{"compound": "SrZn2", "space_group": "Imma, No. 74", "method": "r2SCAN meta-GGA", "electron phonon coupling lambda": 0.51, "three lowest branches share of lambda [%]": 40, "superconducting temperature [K]": 0.75, "superconducting temperature anisotropic [K]": 0.82, "superconducting temperature by McMillan's formula [K]": 0.87, "superconducting temperature by Allen and Dynes formula [K]": 0.89}
{"compound": "AgSe2", "space_group": "Pnnm, No. 58", "method": "r2SCAN meta-GGA", "electron phonon coupling lambda": 0.55, "three lowest branches share of lambda [%]": 32, "superconducting temperature [K]": 1.1, "superconducting temperature anisotropic [K]": 1.2, "superconducting temperature by McMillan's formula [K]": 1.2, "superconducting temperature by Allen and Dynes formula [K]": 1.2}
{"compound": "La2NiSb4", "space_group": "P-4m2, No. 115", "method": "r2SCAN meta-GGA", "electron phonon coupling lambda": 0.40, "three lowest branches share of lambda [%]": 21, "superconducting temperature [K]": 0.21, "superconducting temperature anisotropic [K]": 0.30, "superconducting temperature by McMillan's formula [K]": 0.24, "superconducting temperature by Allen and Dynes formula [K]": 0.24}
{"compound": "Y3As2S", "space_group": "Immm, No. 71", "method": "r2SCAN meta-GGA", "electron phonon coupling lambda": 0.23, "three lowest branches share of lambda [%]": 11, "superconducting temperature [K]": 0.00, "superconducting temperature anisotropic [K]": 0.00, "Sommerfeld coefficient with phonon enhancement [mJ/(K² mol of formula units)]": 4.2, "states of both spins at Fermi level [per eV per atom]": 0.24}
{"compound": "TiP-type hafnium phosphide", "space_group": "P63/mmc, No. 194", "method": "PBEsol + spin-orbit coupling", "electron phonon coupling lambda": 0.19, "three lowest branches share of lambda [%]": 18, "superconducting temperature [K]": 0.00, "superconducting temperature anisotropic [K]": 0.00, "Sommerfeld coefficient with phonon enhancement [mJ/(K² mol of formula units)]": 1.3, "states of both spins at Fermi level [per eV per atom]": 0.23}
{"compound": "ZrCu4Zn", "space_group": "F-43m, No. 216", "method": "r2SCAN meta-GGA", "electron phonon coupling lambda": 0.12, "three lowest branches share of lambda [%]": 21, "superconducting temperature [K]": 0.00, "superconducting temperature anisotropic [K]": 0.00, "Sommerfeld coefficient with phonon enhancement [mJ/(K² mol of formula units)]": 2.7, "states of both spins at Fermi level [per eV per atom]": 0.17}
{"compound": "hafnium tritelluride", "space_group": "P21/m, No. 11", "method": "PBEsol + spin-orbit coupling", "electron phonon coupling lambda": 0.38, "three lowest branches share of lambda [%]": 22, "superconducting temperature [K]": 0.11, "superconducting temperature anisotropic [K]": 0.14, "superconducting temperature by McMillan's formula [K]": 0.14, "superconducting temperature by Allen and Dynes formula [K]": 0.14}
{"compound": "BaPt", "space_group": "P63/mmc", "method": "PBEsol + spin-orbit coupling", "electron phonon coupling lambda": 0.13, "three lowest branches share of lambda [%]": 40, "superconducting temperature [K]": 0.00, "superconducting temperature anisotropic [K]": 0.00, "Sommerfeld coefficient with phonon enhancement [mJ/(K² mol of formula units)]": 1.2, "states of both spins at Fermi level [per eV per atom]": 0.23}
{"compound": "CaBe2Ge2", "space_group": "P4/nmm", "method": "r2SCAN meta-GGA", "electron phonon coupling lambda": 0.27, "three lowest branches share of lambda [%]": 14, "superconducting temperature [K]": 0.00, "superconducting temperature anisotropic [K]": 0.00, "Sommerfeld coefficient with phonon enhancement [mJ/(K² mol of formula units)]": 2.0, "states of both spins at Fermi level [per eV per atom]": 0.13}
{"compound": "NbRh3", "space_group": "Pm-3m, No. 221", "method": "r2SCAN meta-GGA", "electron phonon coupling lambda": 0.26, "three lowest branches share of lambda [%]": 24, "superconducting temperature [K]": 0.00, "superconducting temperature anisotropic [K]": 0.00, "Sommerfeld coefficient with phonon enhancement [mJ/(K² mol of formula units)]": 5.9, "states of both spins at Fermi level [per eV per atom]": 0.50}
{"compound": "ScCo2Si2", "space_group": "I4/mmm, No. 139", "method": "r2SCAN meta-GGA", "electron phonon coupling lambda": 0.20, "three lowest branches share of lambda [%]": 33, "superconducting temperature [K]": 0.00, "superconducting temperature anisotropic [K]": 0.00, "Sommerfeld coefficient with phonon enhancement [mJ/(K² mol of formula units)]": 5.6, "states of both spins at Fermi level [per eV per atom]": 0.40}
{"compound": "Pt2PdIn", "space_group": "P4/mmm, No. 123", "method": "r2SCAN meta-GGA", "electron phonon coupling lambda": 0.39, "three lowest branches share of lambda [%]": 55, "superconducting temperature [K]": 0.14, "superconducting temperature anisotropic [K]": 0.22, "superconducting temperature by McMillan's formula [K]": 0.16, "superconducting temperature by Allen and Dynes formula [K]": 0.16}
{"compound": "Sc3Rh4In", "space_group": "R-3m, No. 166", "method": "r2SCAN meta-GGA", "electron phonon coupling lambda": 0.07, "three lowest branches share of lambda [%]": 23, "superconducting temperature [K]": 0.00, "superconducting temperature anisotropic [K]": 0.00, "Sommerfeld coefficient with phonon enhancement [mJ/(K² mol of formula units)]": 3.6, "states of both spins at Fermi level [per eV per atom]": 0.18}
{"compound": "niobium tin carbide MAX phase", "method": "PBEsol + spin-orbit coupling", "electron phonon coupling lambda": 0.40, "three lowest branches share of lambda [%]": 14, "superconducting temperature [K]": 0.44, "superconducting temperature anisotropic [K]": 0.57, "superconducting temperature by McMillan's formula [K]": 0.51, "superconducting temperature by Allen and Dynes formula [K]": 0.52, "experiment": "superconducting temperature 7.8 K"}
{"compound": "ZrRhCu2", "space_group": "I4/mmm, No. 139", "method": "r2SCAN meta-GGA", "electron phonon coupling lambda": 0.25, "three lowest branches share of lambda [%]": 57, "superconducting temperature [K]": 0.00, "superconducting temperature anisotropic [K]": 0.00, "Sommerfeld coefficient with phonon enhancement [mJ/(K² mol of formula units)]": 4.0, "states of both spins at Fermi level [per eV per atom]": 0.34}
{"compound": "L21 DyCu2In", "method": "r2SCAN meta-GGA", "electron phonon coupling lambda": 0.34, "three lowest branches share of lambda [%]": 50, "superconducting temperature without 4f moments [K]": 0.00, "superconducting temperature anisotropic without 4f moments [K]": 0.00, "Sommerfeld coefficient with phonon enhancement [mJ/(K² mol of formula units)]": 4.3, "states of both spins at Fermi level [per eV per atom]": 0.34}